crystal  space group  method  m*$_{DOS}$ (electrons) [m0]  N$_{c}$ at 300 K [cm^-3]  energy separation between the two lowest conduction bands [eV]  m$_{h}$* [m0]  density of states effective mass of holes [m0]  valence-band effective DOS at 300 K [cm^-3]
FrH$_{3}$Si  Pnma  DFT-r2SCAN  0.91  2.2e+19  0.00  1.1  1.0  2.6e+19
Cs$_{3}$F$_{7}$Zr  Cm  DFT-r2SCAN  0.54  1e+19  0.21  38  21  2.4e+21